Crystal & Space group & Functional & Calculated E_g [eV] \\
\hline
NiTi11O24 & Immm & DFT-HSE06 & 1.46 \\